[DFT (LDA)] zincblende Si0.5Ge0.5: calculated band gap = 0.50 eV [measured: Si0.5Ge0.5 (alloy, amorphous): optical gap 1.43 eV (film, hydrogenated a-Si,Ge:H, about 50 at.% Ge, magnetron sputtered, Tauc plot)]
[MACE-MPA-0 (machine-learned potential)] GeScSbTe4 (I-4m2), [001] axis strained uniaxially by +0.75%: volume per atom = 31.2 Å³ per atom
[WC] ordered Nb0.75Ta0.25N (Pm-3m): calculated band gap = 0.00 eV
[DFT-PBE] NbWSe2Te2 (P3m1) (remark: doubtful: it includes the strain energy of another functional's geometry): formation energy = -0.46 eV/atom